Computed values

With DFT-LDA, we obtain for polar orthorhombic (Pca21) Hf0.5Zr0.5O2 with Y on 6.25% of the cation sites, Ge on 3.12% of the cation sites and compensating vacancies on 1.56% of the O sites (stress-free, one quasi-random Zr15Hf14Y2GeO63 cell, uniform polarization reversal with oxygen crossing the cation planes, through Pbcm) (remark: not checked against measurements) an activation barrier for ferroelectric switching of 137.0 meV per formula unit, a relative energy of the reversed state (initial state = 0, dopants not redistributed) of 7.5 meV per formula unit and a half of the polarisation reversal 2P_s along the c-axis of 69.2 μC cm⁻².
Calculations on Hf-substituted wurtzite GaN (cation-site fraction 12.5%) with compensating cation vacancies (cation-site fraction 4.17%) (zero stress, single Ga$_{40}$Hf$_{6}$N$_{48}$ SQS, homogeneous polarization switching via the nonpolar h-BN-like phase) with DFT (PBEsol) (remark: the same calculation in r2SCAN+rVV10 missed its lab check; real films switch at far lower fields) yield an intrinsic coercive field from max. dE/dP along the path, forward switching of 25.6 MV/cm and an intrinsic coercive field from the maximum slope of the switching path, backward of 26.1 MV/cm.
Calculations on substitutional Ga on one Si site 3.1 Å below the Si-terminated PtSi(011) surface (lattice constants ordered b < a < c) with r²SCAN+rVV10 on rescaled rev-vdW-DF2 geometries (remark: the same calculation in rev-vdW-DF2 missed its lab check on pure metals) yield a ΔE for host + GaH$_{3}$(g) → host with Ga in place of one Si + 3/2 H$_{2}$(g) + Si(s) of -1.82 eV and an energy change on moving the impurity to this site from an equivalent site 5.1 Å below the surface of 0.05 eV.
With HSE06 ΔSCF on r²SCAN geometries, we obtain for interstitial Ir in low quartz (SiO$_{2}$) (charge -1, atom: O with 2 Si at 1.77 Å and 1 Ir at 2.05 Å, 2.0 Å from the defect) (remark: such values missed their lab check) an O 1s binding energy shift with respect to the pristine bulk of -2.24 eV.
With CCSD(T)//ωB97X-D3(BJ), we obtain for the gas-phase dissociation LaMe2 → LaMe + CH3 (remark: not checked against measurements) a bond strength (BDE, 0 K) of 2.39 eV.
Calculations on Al on In's site in bixbyite In2O3 (Ia-3) (S6-symmetric In site, charge +2, no free-carrier scattering, 1e20 defects/cm³) with r²SCAN + T-matrix and Boltzmann transport (remark: this method missed its lab check on dopants that give free carriers; the defect's scattering is probably a little low) yield a lattice thermal conductivity at 300 K with defect scattering from force-constant changes only of 9.81 W/m·K.
With ωB97X-D3(BJ), we obtain for gaseous AlMe2Br (name: bromodimethylaluminium) an aluminum–carbon distance (centre to ligand) of 1.942 Å, an aluminum–bromine distance of 2.266 Å, a narrowest Br–Al–C angle of 116 deg, a maximum bond angle θ(Br-Al-C) of 117 deg and a C–Al–C angle of 127 deg.
Calculations on the oxidative addition reaction MoCl$_{4}$ + N$_{2}$H$_{4}$ → Mo(NH$_{2}$)$_{2}$Cl$_{4}$ in the gas phase with ωB97X-D3(BJ) (remark: the path may end in a higher isomer of the product) yield a product N-N distance (bond broken in the reaction) of 3.88 Å, a Mayer index of the scissile N–N bond after cleavage, in the product of 0.09, a length of the new molybdenum–nitrogen bond in the reaction product of 1.94 Å, a BO_Mayer(Mo–N) of the new bond in the product of 1.33 and a Hirshfeld partial charge on Mo in the reaction product of 0.75 e.